Formula, Symmetry, System, Theory, Minimum swap energy ΔE_swap over pairs of unlike atoms [eV]
HfTiN, Cmmm, elements: metals, r2SCAN meta-GGA, 0.40